First-principles data

We ran HSE06 on r²SCAN geometries on Ge-doped BAs (F-43m, 5.7×10²⁰ cm⁻³, 1.56% of As sites substituted) (periodic array of neutral dopants, at the undoped r2SCAN lattice, no spin-orbit coupling) (remark: this method missed its lab check) and found that its theoretical energy gap change of the dopant-free host with an equal number of holes in a homogeneous neutralizing background is -0.012 eV, its hole optical mass in the jellium-doped pure host at equal carrier density is 0.331 m_e and its unscreened plasma energy of the pristine host with as many holes and a uniform compensating background charge is 1.54 eV.
We ran HSE06 on r²SCAN geometries on Si3Ge in the P-4m2 structure with 4.17% Tl occupancy of the Si sublattice (1.5×10²¹ cm⁻³) (ordered alloy, periodic array of neutral dopants, site beside 2 Si and 2 Ge, at the undoped r2SCAN lattice, site symmetry mm2, no spin-orbit coupling) (remark: this method missed its lab check; another form is close in energy, and other methods may prefer it) and found that its theoretical energy gap change of the dopant-free host with an equal number of holes in a homogeneous neutralizing background is -0.002 eV, its hole optical mass in the jellium-doped pure host at equal carrier density is 0.374 m_e and its unscreened plasma energy of the pristine host with as many holes and a uniform compensating background charge is 2.36 eV.